Compound; Space group; Case; Theory; Remark; Result
Ag1 Hf2 Pd1; No. 225; -; r2SCAN; without LO-TO splitting; top optical phonon 129 cm⁻¹
Au3 Rh1 Ti4; No. 139; -; optPBE-vdW; -; volume 16.4 Å³ per atom
Mg2Pd3Sb; P-3m1; -; r2SCAN; -; "resistivity from phonons at 300 K (in the basal plane) 17.78 μΩ cm; resistivity from phonons at 300 K (along c) 16.81 μΩ cm; electron-phonon coupling constant λ 0.481; electrons' mean free path at 300 K 7.690 nm"
Al1 Co2 Si2; No. 164; (0001) in-plane biaxial strain of +1%; PBEsol; -; lowest optical phonon at the zone centre (negative if imaginary) 206.5 cm⁻¹
Ba2 La1 Nb1 O6; No. 87; -; MACE-MPA-0+D3(BJ) (machine-learned potential); -; energy of formation -3.20 eV per atom
Ag1 Al2 Ti1; No. 99; -; r2SCAN; -; lowest optical phonon at the zone centre (negative if imaginary) 113.4 cm⁻¹
Hg2 Pb3 S1 Se4; No. 160; -; r2SCAN; doubtful; hole mass (harmonic mean over directions) 0.662 m_e
NbPdS2; P-6m2; -; PET-OMat-S (machine-learned potential); -; volume 18.4 Å³ per atom
Al1 As2 In6 P5; No. 160; -; PBEsol; -; "lowest optical phonon at the zone centre (negative if imaginary) 28.76 cm⁻¹; mean lattice thermal conductivity at 300 K 23.28 W/(m K); lattice thermal conductivity across the c axis at 300 K 26.16 W/(m K); lattice thermal conductivity along the c axis at 300 K 17.52 W/(m K); mean lattice thermal conductivity at 300 K with a single isotope of each element 23.36 W/(m K)"
Al3 As4 In2 P1; No. 119; -; LDA; without LO-TO splitting; top optical phonon 411 cm⁻¹
Ge1 Mg1 O4 Zn1; No. 74; -; rigid-ion Morse (force field); -; bulk modulus 173 GPa
Be1 Cd1 Ge1 O3 S1; No. 1; -; HSE06; -; volume 14.3 Å³ per atom